Calculated properties

We ran DFT (PBEsol) on antipolar o-HfO2 (Pbca) containing 3.12% La and 3.12% Gd on a cation basis plus compensating V_O on 1.56% of the O sublattice (stress-free, one quasi-random Hf30LaGdO63 cell) (remark: not checked against measurements) and found that its pseudocubic short-axis length is 5.011 Å, its median of the three pseudocubic lattice parameters is 5.082 Å and its pseudocubic long-axis length is 5.241 Å.

We ran DFT (LDA) on P21/c ZrO2 with 6.25% of the cations replaced by Lu and 6.25% by Ta (stress-free, one quasi-random Zr28Lu2Ta2O64 cell) (remark: not checked against measurements) and found that its pseudocubic short-axis length is 5.083 Å, its median of the three pseudocubic lattice parameters is 5.180 Å and its pseudocubic long-axis length is 5.236 Å.

We ran DFT (r2SCAN) on tetragonal (P42/nmc) HfO2 with Ga on 12.5% of the cation sites and Ta on 12.5% of the cation sites (stress-free, one quasi-random Hf24Ga4Ta4O64 cell) (remark: not checked against measurements; the tetragonal cell is distorted, and is tetragonal only on average) and found that its pseudocubic short-axis length is 5.015 Å, its median of the three pseudocubic lattice parameters is 5.027 Å and its pseudocubic long-axis length is 5.309 Å.

We ran DFT (r2SCAN) on Bi-doped monoclinic ZrO2 (P21/c) with Bi on 18.8% of cation sites and charge-compensating vacancies on 4.69% of O sites (stress-free, one quasi-random Zr26Bi6O61 cell) (remark: not checked against measurements) and found that its pseudocubic short-axis length is 5.240 Å, its median of the three pseudocubic lattice parameters is 5.294 Å and its pseudocubic long-axis length is 5.393 Å.

We ran DFT (LDA) on charge-compensated Sc-doped tetragonal ZrO2 (P42/nmc) with Sc on 6.25% of cation sites and vacancies on 1.56% of O sites (clamped to the polar phase's (111) plane at -1% biaxial strain, in its own lowest orientation, one quasi-random Zr30Sc2O63 cell) (remark: not checked against measurements) and found that its pseudocubic short-axis length is 5.018 Å, its median of the three pseudocubic lattice parameters is 5.022 Å and its pseudocubic long-axis length is 5.097 Å.

We ran DFT (r2SCAN) on HfO2 in the polar orthorhombic Pca2_1 phase (clamped to the polar phase's (011) plane at -2% biaxial strain, in its own lowest orientation) (remark: not checked against measurements) and found that its pseudocubic short-axis length is 5.034 Å, its median of the three pseudocubic lattice parameters is 5.047 Å and its pseudocubic long-axis length is 5.142 Å.

We ran DFT (LDA) on polar orthorhombic (Pca21) Hf0.5Zr0.5O2 with Ca on 3.12% of the cation sites and compensating vacancies on 1.56% of the O sites (clamped to the polar phase's (111) plane at +1% biaxial strain, in its own lowest orientation, one quasi-random Zr16Hf15CaO63 cell) (remark: not checked against measurements) and found that its pseudocubic short-axis length is 5.026 Å, its median of the three pseudocubic lattice parameters is 5.049 Å and its pseudocubic long-axis length is 5.218 Å.

When antipolar orthorhombic (Pbca) Hf0.5Zr0.5O2 with S on 3.12% of the anion sites (stress-free, one quasi-random Hf16Zr16O62S2 cell) is calculated with DFT (PBEsol) (remark: not checked against measurements), the pseudocubic short-axis length is 5.032 Å, the median of the three pseudocubic lattice parameters is 5.081 Å and the pseudocubic long-axis length is 5.274 Å.

When Lu-doped monoclinic Hf0.5Zr0.5O2 (P21/c) with Lu on 6.25% of cation sites and charge-compensating vacancies on 1.56% of O sites (clamped to the polar phase's (111) plane at 0% biaxial strain, in its own lowest orientation, one quasi-random Hf15Zr15Lu2O63 cell) is calculated with r2SCAN+rVV10 (remark: not checked against measurements; the monoclinic phase is strongly distorted), the pseudocubic short-axis length is 5.086 Å, the median of the three pseudocubic lattice parameters is 5.189 Å and the pseudocubic long-axis length is 5.384 Å.

When antipolar orthorhombic (Pbca) ZrO2 with Gd on 6.25% of the cation sites and compensating vacancies on 1.56% of the O sites (clamped to the polar phase's (111) plane at -3% biaxial strain, in its own lowest orientation, one quasi-random Zr30Gd2O63 cell) is calculated with DFT (LDA) (remark: not checked against measurements), the pseudocubic short-axis length is 4.972 Å, the median of the three pseudocubic lattice parameters is 5.025 Å and the pseudocubic long-axis length is 5.163 Å.

We ran DFT (LDA) on antipolar o-Hf0.5Zr0.5O2 (Pbca) with 3.12% anion-site N doping compensated by V_O on 1.56% of O sites (stress-free, one quasi-random Hf16Zr16O61N2 cell) (remark: not checked against measurements) and found that its pseudocubic short-axis length is 4.975 Å, its median of the three pseudocubic lattice parameters is 5.036 Å and its pseudocubic long-axis length is 5.190 Å.

When ZrO2:Al,Sc (P21/c monoclinic), Al on 3.12% and Sc on 3.12% of cation sites, compensating vacancies on 1.56% of O sites (stress-free, one quasi-random Zr30AlScO63 cell) is calculated with r2SCAN+rVV10 (remark: not checked against measurements), the pseudocubic short-axis length is 5.131 Å, the median of the three pseudocubic lattice parameters is 5.211 Å and the pseudocubic long-axis length is 5.276 Å.

We ran DFT (LDA) on charge-compensated Ca-doped tetragonal ZrO2 (P42/nmc) with Ca on 3.12% of cation sites and vacancies on 1.56% of O sites (clamped to the polar phase's (111) plane at 0% biaxial strain, in its own lowest orientation, one quasi-random Zr31CaO63 cell) (remark: not checked against measurements) and found that its pseudocubic short-axis length is 5.046 Å, its median of the three pseudocubic lattice parameters is 5.046 Å and its pseudocubic long-axis length is 5.124 Å.

We ran DFT (PBEsol) on Pca2₁ ZrO2 with 6.25% Ce on the cation sites (clamped to the polar phase's (111) plane at -2% biaxial strain, in its own lowest orientation, one quasi-random Zr30Ce2O64 cell) (remark: not checked against measurements) and found that its pseudocubic short-axis length is 5.053 Å, its median of the three pseudocubic lattice parameters is 5.070 Å and its pseudocubic long-axis length is 5.223 Å.

We ran r2SCAN+rVV10 on Lu-doped monoclinic ZrO2 (P21/c) with Lu on 6.25% of cation sites and charge-compensating vacancies on 1.56% of O sites (clamped to the polar phase's (001) plane at +2% biaxial strain, in its own lowest orientation, one quasi-random Zr30Lu2O63 cell) (remark: not checked against measurements) and found that its pseudocubic short-axis length is 5.168 Å, its median of the three pseudocubic lattice parameters is 5.172 Å and its pseudocubic long-axis length is 5.380 Å.

When antipolar orthorhombic Pbca HfO2 with a calcium cation fraction of 3.12% and a compensating oxygen-vacancy concentration of 1.56% of O sites (clamped to the polar phase's (001) plane at 0% biaxial strain, in its own lowest orientation, one quasi-random Hf31CaO63 cell) is calculated with DFT (r2SCAN) (remark: not checked against measurements), the pseudocubic short-axis length is 5.034 Å, the median of the three pseudocubic lattice parameters is 5.072 Å and the pseudocubic long-axis length is 5.251 Å.

We ran DFT (r2SCAN) on HfO2, orthorhombic Pbca, antipolar, V_O site fraction 1.56%, uncompensated (clamped to the polar phase's (001) plane at +2% biaxial strain, in its own lowest orientation, Hf32O63 cell) (remark: not checked against measurements) and found that its pseudocubic short-axis length is 4.928 Å, its median of the three pseudocubic lattice parameters is 5.130 Å and its pseudocubic long-axis length is 5.349 Å.

We ran DFT (LDA) on La-doped monoclinic Hf0.5Zr0.5O2 (P21/c) with La on 6.25% of cation sites and charge-compensating vacancies on 1.56% of O sites (clamped to the polar phase's (001) plane at -2% biaxial strain, in its own lowest orientation, one quasi-random Hf15Zr15La2O63 cell) (remark: not checked against measurements) and found that its pseudocubic short-axis length is 4.922 Å, its median of the three pseudocubic lattice parameters is 5.121 Å and its pseudocubic long-axis length is 5.311 Å.

We ran DFT (LDA) on Ba-doped monoclinic ZrO2 (P21/c) with Ba on 3.12% of cation sites and charge-compensating vacancies on 1.56% of O sites (stress-free, one quasi-random Zr31BaO63 cell) (remark: not checked against measurements) and found that its pseudocubic short-axis length is 5.083 Å, its median of the three pseudocubic lattice parameters is 5.208 Å and its pseudocubic long-axis length is 5.244 Å.

When polar orthorhombic (Pca21) Hf0.5Zr0.5O2 (clamped to the polar phase's (111) plane at +1% biaxial strain, in its own lowest orientation, one quasi-random Hf16Zr16O64 cell) is calculated with r2SCAN+rVV10 (remark: not checked against measurements), the pseudocubic short-axis length is 5.061 Å, the median of the three pseudocubic lattice parameters is 5.080 Å and the pseudocubic long-axis length is 5.274 Å.

When t-HfO2 (space group P42/nmc) co-doped with 3.12% Y and 3.12% Sc on cation sites plus 1.56% compensating V_O per O site (stress-free, one quasi-random Hf30YScO63 cell) is calculated with DFT (PBEsol) (remark: not checked against measurements; the tetragonal cell is distorted, and is tetragonal only on average), the pseudocubic short-axis length is 5.056 Å, the median of the three pseudocubic lattice parameters is 5.085 Å and the pseudocubic long-axis length is 5.161 Å.

We ran DFT (r2SCAN) on the tetragonal (P42/nmc) phase of ZrO2 with cation-site Sc on 3.12% of cation sites and anion-site F on 1.56% of anion sites (stress-free, one quasi-random Zr31ScO63F cell) (remark: not checked against measurements) and found that its pseudocubic short-axis length is 5.093 Å, its median of the three pseudocubic lattice parameters is 5.093 Å and its pseudocubic long-axis length is 5.226 Å.

We ran r2SCAN+rVV10 on Hf0.75Zr0.25O2, orthorhombic Pbca, antipolar, V_O site fraction 4.69%, uncompensated (stress-free, one quasi-random Hf24Zr8O61 cell) (remark: not checked against measurements) and found that its pseudocubic short-axis length is 5.001 Å, its median of the three pseudocubic lattice parameters is 5.035 Å and its pseudocubic long-axis length is 5.225 Å.

When Sc-doped monoclinic HfO2 (P21/c) with Sc on 6.25% of cation sites and charge-compensating vacancies on 1.56% of O sites (clamped to the polar phase's (111) plane at 0% biaxial strain, in its own lowest orientation, one quasi-random Hf30Sc2O63 cell) is calculated with DFT (PBEsol) (remark: not checked against measurements; the monoclinic phase is strongly distorted), the pseudocubic short-axis length is 5.050 Å, the median of the three pseudocubic lattice parameters is 5.159 Å and the pseudocubic long-axis length is 5.374 Å.